According to MACE-MPA-0 (machine-learned potential), ZrHf3O8 [Pmm2] has a mean atomic volume of 21 A^3/atom. According to revPBE, a 2D sheet of HAlO₂ (-1.2% uniaxial strain in its plane, at right angles to a shortest lattice vector) has a m_e* of 0.56 mₑ. At the r2SCAN meta-GGA level, Sr2TiRuO6 [I4/m] (remark: doubtful: the cells may be in different spin or electronic states, so their differences needn't come from the stated change) shows a N(E) within ~0.2 eV of E_F of 0.218 states/eV per atom. At the GGA-PBE level, Al₄O₅ [Cmcm, no. 63] shows a density of 3.499 g cm⁻³, an average nearest-neighbor distance ⟨d_NN⟩ of 1.878 Å, a unit-cell parameter a of 2.806 Å, a lattice constant b of 10.28 Å, a c-axis length of 12.37 Å and a mean first-shell distance at the Al site of 2.067 Å.